Simulation summary

Formula; Symmetry; Functional; Remark; Result
Fe2O9Tc2Zn2; #165; r2SCAN; -; "largest atomic moment 3.74 μB; magnetisation 0.00 T; lead of parallel spins over the best other order -324 meV per magnetic atom"
Cr3Ir4MoO20 (100) surface; #1; r2SCAN; -; surface energy 0.88 J/m²
Co2CuHK2S4; #39; r2SCAN; -; net moment 0.00 μB per atom
Cu2Pd3Te4; #164; r2SCAN+rVV10; -; energy of formation -0.25 eV per atom
In2AlAsP2; P63mc; r2SCAN+rVV10; -; volume 24.4 Å³ per atom
Ni2SiTe4; R3m; r2SCAN+rVV10; -; "density 6.97 g/cm³; energy above competing phases 74 meV/atom; cohesive energy 3.69 eV/atom; states at Fermi level 0.45 per eV per atom"
HgNi3O8Sb; #166; r2SCAN+U; the magnetic order is undecided; "largest atomic moment 1.06 μB; magnetisation 0.06 T; size of the spin polarisation at Fermi level 100 %; lead of parallel spins over the best other order -2 meV per magnetic atom"
CrITe; #109; HSE06; -; calculated least direct gap 1.39 eV